DFT results

Zn vacancy with added 2 H near the interface of amorphous Al2O3 on ZnO(11-20), 2.3 angstroms inside the ZnO from interface 1 by r2SCAN meta-GGA (remark: one site in one model; not checked against measurements) → binding energy (positive if bound) relative to 2 separate atoms of interstitial H 5.5 Å into the ZnO (Fermi level at the VBM of ZnO) 3.99 eV, binding energy (positive if bound) relative to 2 separate atoms of interstitial H 5.5 Å into the ZnO (Fermi level at mid-gap of ZnO) 4.80 eV, binding energy (positive if bound) relative to 2 separate atoms of interstitial H 5.5 Å into the ZnO (Fermi level at the CBM of ZnO) 4.80 eV